We ran optB88-vdW//rev-vdW-DF2 on Al(CH₃CH(CH₂)CH₃)Cl₂/Ni₂Al₃(101̄1) (Al-terminated) (remark: the same calculation in rev-vdW-DF2 missed its lab check) and found that its adsorption energy (negative if bound) is -2.63 eV and its formation energy (against Al(s), CH4(g), HCl(g) and H2(g)) is -2.50 eV.

We ran ωB97M-V//r2SCAN+rVV10 on HCOOH on free-standing single-layer h-BN (associative (non-dissociative) adsorption at 0.74 nm⁻²) (remark: not checked against measurements) and found that its adsorption energy (negative if bound) is -0.28 eV.

When Al(N(CH3)2)F2 adsorbed on Al-terminated D023-ZrAl3(110) is calculated with rev-vdW-DF2 (remark: this method missed its lab check), the adsorption energy (negative if bound) is -2.66 eV and the formation energy (against Al(s), CH4(g), NH3(g), HF(g) and H2(g)) is -3.65 eV.

When single Cl atom on IrAl(110) (Al/Ir termination) with 6.8 preadsorbed Al(CH₃) per nm² (surface cell area 1.02 nm²) is calculated with RPBE//rev-vdW-DF2 (remark: the same calculation in rev-vdW-DF2 missed its lab check on clean surfaces; the layer rearranges into a higher form than its reference, and a lower one may exist; an adsorbed state may be short-lived), the adsorption energy (negative if bound) is -1.08 eV and the change in adsorption energy from the clean surface (positive if weaker) is 1.70 eV.

When adsorbed N₂ on bare Ni(111) (associative (non-dissociative) adsorption at 1.20 nm⁻²) is calculated with vdW-DF2 (remark: the same calculation in r2SCAN+rVV10 missed its lab check), the adsorption energy (negative if bound) is -0.28 eV.

We ran RPBE//rev-vdW-DF2 on CH3 adsorbed on Al-terminated γ-TiAl(110) precovered with 4.4 Al(CH3) per nm² (surface cell area 1.37 nm²) (remark: the same calculation in rev-vdW-DF2 missed its lab check on clean surfaces) and found that its adsorption energy (negative if bound) is -1.47 eV and its change in adsorption energy from the clean surface (positive if weaker) is 0.10 eV.

We ran rev-vdW-DF2 on Ni(EtCp)2 adsorbed on Ni/Si-terminated NiSi(111) precovered with 3.9 I per nm² (1.54 nm² cell) (remark: this method missed its lab check on clean surfaces) and found that its adsorption energy (negative if bound) is -1.79 eV and its change in adsorption energy from the clean surface (positive if weaker) is 0.36 eV.

When RuCl4 adsorbed on Ru(0001) precovered with 11.8 Si per nm² (1.02 nm² cell) is calculated with rev-vdW-DF2 (remark: this method missed its lab check on clean surfaces; it may split as it lands; the layer has a lower arrangement that the search missed), the adsorption energy (negative if bound) is -5.38 eV and the change in adsorption energy from the clean surface (positive if weaker) is 0.78 eV.

We ran rev-vdW-DF2//r2SCAN+rVV10 on SiMe4 adsorbed on GaN(0001), with OH on three in four of the top Ga atoms and H2O on the rest (coverage 0.95 per nm², intact) (remark: not checked against measurements; the slab has an unscreened polarization field; the surface is metastable, as it has a lower form) and found that its adsorption energy (negative if bound) is -0.33 eV.

We ran RPBE//rev-vdW-DF2 on CH₃I adsorbed on the (010) surface of ScSi with mixed Sc/Si termination (lattice parameters c < a < b) (remark: the same calculation in rev-vdW-DF2 missed its lab check) and found that its adsorption energy (negative if bound) is -0.37 eV and its formation energy (against CH4(g), HI(g) and H2(g)) is 0.37 eV.

When SiH₃CH₃ adsorbed on Si-terminated PtSi(011) (axes b < a < c) precovered with 7.6 F per nm² (surface cell area 1.58 nm²) is calculated with r2SCAN+rVV10//rev-vdW-DF2 (remark: the same calculation in rev-vdW-DF2 missed its lab check on clean surfaces; the surface itself rearranges; the layer rearranges into a lower form than its reference; it may split as it lands; the layer has a lower arrangement that the search missed; may include a further rebuilding of the surface), the adsorption energy (negative if bound) is -0.57 eV.

We ran vdW-DF2 on MeOH adsorbed on bare Ag(111) (coverage 0.87 per nm², intact) (remark: the same calculation in r2SCAN+rVV10 missed its lab check) and found that its adsorption energy (negative if bound) is -0.31 eV.

We ran rev-vdW-DF2 on adsorbed MoF₆ on bare Ta(110) (associative (non-dissociative) adsorption at 0.81 nm⁻²) (remark: the same calculation in r2SCAN+rVV10 missed its lab check; partly dissociated, with a bond stretched by over 18%; at best metastable, as a reacted form is lower in r2SCAN+rVV10) and found that its adsorption energy (negative if bound) is -3.16 eV.

When Al(CH₃)₃ on O/Mo(110) at an O precoverage of 6.2 atoms/nm² (surface cell area 1.12 nm²) is calculated with RPBE//rev-vdW-DF2 (remark: the same calculation in rev-vdW-DF2 missed its lab check on clean surfaces; an adsorbed state may be short-lived), the adsorption energy (negative if bound) is 0.09 eV and the change in adsorption energy from the clean surface (positive if weaker) is 0.66 eV.

We ran optB88-vdW//rev-vdW-DF2 on RuCl₂(CO)₃ adsorbed on CsCl-type RuSi(110), Ru/Si termination, H precoverage 10.3 nm⁻² (surface cell area 0.97 nm²) (remark: the same calculation in rev-vdW-DF2 missed its lab check on clean surfaces) and found that its adsorption energy (negative if bound) is -1.91 eV and its change in adsorption energy from the clean surface (positive if weaker) is 1.18 eV.

We ran optB88-vdW//rev-vdW-DF2 on SiCl3CH3 adsorbed on Si/Ti-terminated Ti5Si3(0001) (remark: the same calculation in rev-vdW-DF2 missed its lab check; the program warned about an electronic state) and found that its adsorption energy (negative if bound) is -1.09 eV and its formation energy (against CH4(g), SiH4(g), HCl(g) and H2(g)) is -3.55 eV.

When N₂O adsorbed on the Ir(111) surface with 1.9 preadsorbed EtCp ligands per nm² (surface cell area 1.61 nm²) is calculated with rev-vdW-DF2 (remark: this method missed its lab check on clean surfaces), the adsorption energy (negative if bound) is -0.85 eV.

We ran ωB97M-V//r2SCAN+rVV10 on GaEt3 adsorbed on bare hexagonal La2O3(0001) (associative (non-dissociative) adsorption at 0.83 nm⁻²) (remark: not checked against measurements) and found that its adsorption energy (negative if bound) is -1.85 eV.

When adsorbed HCl on Si-terminated CoSi₂(111) carrying 9.9 pre-adsorbed Cl per nm² (surface cell area 1.12 nm²) is calculated with optB88-vdW//rev-vdW-DF2 (remark: the same calculation in rev-vdW-DF2 missed its lab check on clean surfaces; the surface itself rearranges; the layer rearranges into a lower form than its reference; the layer has a lower arrangement that the search missed; may include a further rebuilding of the surface), the adsorption energy (negative if bound) is -0.29 eV and the change in adsorption energy from the clean surface (positive if weaker) is -0.03 eV.

When atomic F adsorbed on Al-terminated Al₃Ta(110) precovered with 8.6 F per nm² (surface cell area 1.4 nm²) is calculated with rev-vdW-DF2 (remark: this method missed its lab check on clean surfaces; the surface itself rearranges), the adsorption energy (negative if bound) is -5.65 eV and the change in adsorption energy from the clean surface (positive if weaker) is -0.07 eV.

When Ti(N(CH3)2)2Cl2 adsorbed on Al-terminated Al3Ti(110) precovered with 2.9 CH3CH(CH2)CH3 per nm² (surface cell area 1.4 nm²) is calculated with RPBE//rev-vdW-DF2 (remark: the same calculation in rev-vdW-DF2 missed its lab check on clean surfaces; the layer rearranges into a higher form than its reference, and a lower one may exist; the search may have missed a lower arrangement of the layer), the adsorption energy (negative if bound) is 2.39 eV and the change in adsorption energy from the clean surface (positive if weaker) is 2.55 eV.

We ran optB88-vdW//rev-vdW-DF2 on Co(CH₂CHCH₂)(CO)₃ adsorbed on the Si-precovered (14.1 nm⁻²), Co/Si-terminated (100) surface of CoSi (surface cell area 1.56 nm²) (remark: the same calculation in rev-vdW-DF2 missed its lab check on clean surfaces; the surface itself rearranges) and found that its adsorption energy (negative if bound) is -1.01 eV.

When MoF6 adsorbed on fluorinated bixbyite Y2O3(111), with 3.1 bridging F per nm² (coverage 0.52 per nm², intact) is calculated with RPBE-D3//r2SCAN+rVV10 (remark: not checked against measurements; partly dissociated, with a bond stretched by over 18%; a bond of the surface opens), the adsorption energy (negative if bound) is -1.92 eV.

We ran rev-vdW-DF2//r2SCAN+rVV10 on W(CO)₆ on fluorinated rutile SnO₂(110) (4.7 terminal F and 4.7 bridging F per nm²) (associative (non-dissociative) adsorption at 0.78 nm⁻²) (remark: not checked against measurements; the gap nearly closes, so it's sensitive to the cell and method; depends on the slab's thickness) and found that its adsorption energy (negative if bound) is -0.69 eV.

When acetic acid adsorbed on bare β-Si3N4(10-10) (associative (non-dissociative) adsorption at 0.76 nm⁻²) is calculated with r2SCAN+rVV10 (remark: not checked against measurements; at best metastable, as a reacted form is lower in r2SCAN+rVV10; a bond of the surface opens), the adsorption energy (negative if bound) is -2.83 eV.

We ran RPBE-D3//r2SCAN+rVV10 on MgCp2 adsorbed on amorphous Al2O3 with 7.2 F per nm² (associative (non-dissociative) adsorption at 0.90 nm⁻²) (remark: not checked against measurements; partly dissociated, with a bond stretched by over 18%; one small patch, and a learned potential made the glass; the surface is metastable, as it has a lower form; a bond of the surface opens) and found that its adsorption energy (negative if bound) is -1.59 eV.

We ran ωB97M-V//r2SCAN+rVV10 on BF3 adsorbed on chlorinated rutile TiO2(110), with 2.6 terminal Cl and 2.6 bridging Cl per nm² (coverage 0.87 per nm², intact) (remark: not checked against measurements; depends on the slab's thickness) and found that its adsorption energy (negative if bound) is -0.86 eV.

We ran rev-vdW-DF2//r2SCAN+rVV10 on SiCl₂ on 1 ML H-capped Si(111) (one H atop each top Si) (associative (non-dissociative) adsorption at 0.87 nm⁻²) (remark: not checked against measurements) and found that its adsorption energy (negative if bound) is -0.39 eV.

We ran ωB97M-V//r2SCAN+rVV10 on SiH2I2 adsorbed on Ge(100)-(2×1), with one OH and one H on each dimer, and every OH on the same side of the row (coverage 0.78 per nm², intact) (remark: not checked against measurements; at best metastable, as a reacted form is lower in r2SCAN+rVV10) and found that its adsorption energy (negative if bound) is -0.72 eV.

We ran optB88-vdW//rev-vdW-DF2 on SiH₂Cl₂ adsorbed on the PF₃-precovered Si-terminated NiSi₂(111) surface (1.7 PF₃/nm²) (surface cell area 1.15 nm²) (remark: the same calculation in rev-vdW-DF2 missed its lab check on clean surfaces; an adsorbed state may be short-lived) and found that its adsorption energy (negative if bound) is -0.53 eV and its change in adsorption energy from the clean surface (positive if weaker) is -0.08 eV.

When atomic N adsorbed on amorphous Si2N2O with 1.7 NH2, 3.4 OH and 3.4 NH per nm² (adsorbate surface density 0.85 × 10¹⁸ m⁻²) is calculated with RPBE-D3//r2SCAN+rVV10 (remark: not checked against measurements; one small patch, and a learned potential made the glass; the surface is metastable, as it has a lower form; a bond of the surface opens), the adsorption energy (negative if bound) is -2.72 eV and the adsorption energy (against half a free N2 molecule) is 2.33 eV.

We ran optB88-vdW//rev-vdW-DF2 on Si₂Cl₆_ad on the Si termination of tetragonal MoSi₂(112) already bearing Br adatoms at an areal density of 4.8 nm⁻² (surface cell area 1.24 nm²) (remark: the same calculation in rev-vdW-DF2 missed its lab check on clean surfaces) and found that its adsorption energy (negative if bound) is -0.55 eV and its change in adsorption energy from the clean surface (positive if weaker) is 0.19 eV.